DFT results

Calculations on Cs2Li2As [R-3m] with rev-vdW-DF2 yield a depth of a free layer's highest filled level below the vacuum's of 2.51 eV, a step in the vacuum level across a free layer of 0.00 eV, a theoretical excess of a free layer's band gap over the crystal's of 0.00 eV, a net moment of a free layer of 0 μB per nm² and an exfoliation energy of 18.9 meV/Å².

Calculations on C49 hafnium disilicide(010) surface with r²SCAN yield a work function of 4.25 eV. When HfSi2 (Cmcm) is measured, the work function is 4.51 eV (298 K).

With Meep, on r2SCAN, we obtain for tetragonal neodymium ruthenium iridium boride Nd2Ru3IrB4 [P-4m2, No. 115] a wire-grid extinction ratio at 365 nm of 22.3 dB and a wire-grid transmittance at 365 nm of 67 %.

Calculations on monoclinic CuGe2As3 [Cc, No. 9] with vdW-DF-cx yield a volume of 22.0 Å³/atom.